DFT results

formula & space group & method & remark & result \\
\hline
Ag$_{16}$In$_{15}$AsSe$_{16}$S$_{16}$ & C2 & DFT-r2SCAN & - & density 5.25 g/cm³; energy above competing phases 18 meV/atom; cohesive energy 3.21 eV/atom \\
Ca$_{23}$Hf$_{4}$MoO$_{32}$ (calcium hafnium molybdenum oxide) & Cmmm & DFT-r2SCAN & the magnetic order is undecided & largest atomic moment 1.23 μB; magnetisation 0.03 T; lead of parallel spins over the best other order 0.0 meV per magnetic atom \\